Computed values

When Ag3 Ga3 S3 Se1 Te2 in P31m (at the lattice parameters of In3Ga3S3Te2Se) is calculated with DFT (r2SCAN), the density of states within about 0.4 eV of the Fermi level is 0.463 states/eV per atom.

When C3 Ge2 Si3 Sn4 in P1 is calculated with hybrid DFT (HSE06), the density of states within about 0.4 eV of the Fermi level is 0.075 states/eV per atom and the energy of mixing from Ge2SiC and Sn2SiC in the R3m structure is 18.84 meV/atom.

We ran DFT (r2SCAN) on Au1 Hf3 Sn1 Zr3 in R3 and found that its density of states within about 0.4 eV of the Fermi level is 0.782 states/eV per atom, its highest zone-centre vibration of the computed cell is 247.3 cm⁻¹ and its energy of mixing from Zr6AuSn and Hf6AuSn in the Pm-3 structure is 4.926 meV/atom.

We ran r2SCAN+SOC on A15 Nb3Bi and found that its density of states within about 0.4 eV of the Fermi level is 0.564 states/eV per atom.

We ran vdW-DF3-opt2 on V in Im-3m and found that its density of states within about 0.4 eV of the Fermi level is 1.656 states/eV per atom.

We ran r2SCAN+SOC on Al1 Ca1 Ga2 Zn1 in F222 and found that its density of states within about 0.4 eV of the Fermi level is 0.199 states/eV per atom.

When C2 N4 Ta3 Ti3 in P3m1 (at the lattice parameters of Ti3V3C2N4) is calculated with optPBE-vdW, the density of states within about 0.4 eV of the Fermi level is 0.343 states/eV per atom.

When Pt8Ni2ZnHg in I4/mmm is calculated with HISS, the density of states within about 0.4 eV of the Fermi level is 0.350 states/eV per atom, the spin polarisation near the Fermi level is -13.68 % and the largest spin moment on one atom is 1.441 μB.

When NbPd2 in C2/m is calculated with vdW-DF3-opt2, the density of states within about 0.4 eV of the Fermi level is 0.640 states/eV per atom.

When Co1 Ni2 Ru2 in C2/m is calculated with rVV10, the density of states within about 0.4 eV of the Fermi level is 1.340 states/eV per atom, the spin polarisation near the Fermi level is -30.87 % and the largest spin moment on one atom is 1.687 μB.

When PtNi4 in I4/m is calculated with DFT (LDA), the density of states within about 0.4 eV of the Fermi level is 1.599 states/eV per atom, the spin polarisation near the Fermi level is -48.55 % and the largest spin moment on one atom is 0.627 μB.

We ran r2SCAN-L on MgTi2O4 in Fd-3m (+2% uniaxial strain along [001]) and found that its density of states within about 0.4 eV of the Fermi level is 0.628 states/eV per atom, its energy relative to the unstrained cell is 1.821 meV/atom and its uniaxial stress, positive in tension is 2.997 GPa.

When B2 ScAl in Pm-3m is calculated with DFT-PBEsol, the density of states within about 0.4 eV of the Fermi level is 0.508 states/eV per atom, the shear modulus (Hill average) is 45.03 GPa, the Young's modulus (Hill average) is 114.2 GPa, the elastic constant C11 is 99.42 GPa, the elastic constant C12 is 73.26 GPa and the elastic constant C44 is 96.13 GPa.

We ran hybrid DFT (HSE06) on Fe5 Pd1 Pt2 in I4/mmm (remark: doubtful: it relaxed to a cell whose proportions differ from the given one's by over 8%) and found that its density of states within about 0.4 eV of the Fermi level is 0.279 states/eV per atom, its spin polarisation near the Fermi level is -26.34 %, its highest zone-centre vibration of the computed cell is 261.3 cm⁻¹, its largest spin moment on one atom is 3.413 μB and its energy of mixing from PtPd3 and PtFe3 in the Pm-3m structure is -150.1 meV/atom.

We ran GFN1-xTB (tight binding) on Mo1 S2 Se6 Ti1 W2 in Pmm2 (remark: doubtful: it relaxed to a cell whose proportions differ from the given one's by over 8%) and found that its density of states within about 0.4 eV of the Fermi level is 0.419 states/eV per atom and its highest zone-centre vibration of the computed cell is 356.3 cm⁻¹.

When VWN2 in P-62m is calculated with vdW-DF-cx, the density of states within about 0.4 eV of the Fermi level is 0.493 states/eV per atom.